DFT results

1. BaPbTiSnO6 (Pmmm): GAM (remark: doubtful: the cell and its end members may not have kept one structure) energy of mixing from Ba2TiSnO6 and Pb2TiSnO6 in the P4/mmm structure 0.415 meV/atom